* Pd at the Mo Σ3 (111) symmetric tilt GB with [1-10] tilt axis (bcc), one impurity atom per 0.69 nm²: DFT-r2SCAN (remark: only its sign was checked against measurements) Δ(2γ_int) per solute atom in the Rice-Wang model, solute in the as-cleaved position (negative = embrittling) -0.25 eV, change in the Griffith work of interfacial separation due to the solute (solute left at the site where cleavage finds it) -0.06 J/m^2
* Ge segregated at the Σ5 (310)[001] symmetric tilt grain boundary in fcc Cu, one impurity atom per 0.81 nm²: DFT-PBEsol (remark: only its sign in r2SCAN was checked against measurements) Δ(2γ_int) per solute atom in the Rice-Wang model, solute in the as-cleaved position (negative = embrittling) -0.49 eV
* S at the (11-24)[1-100] symmetric tilt grain boundary in hcp Ru, one solute atom per 0.65 nm²: DFT-PBEsol (remark: only its sign in r2SCAN was checked against measurements) solute-induced change in the work of separation per solute atom in the Rice-Wang model, lowest-energy site on either fracture surface (negative = embrittling) -2.20 eV